When the (530) facet of Ti$_{16}$N$_{17}$ (I4/m, No. 87) is calculated with r2SCAN+rVV10, the surface energy is 1.79 J/m2.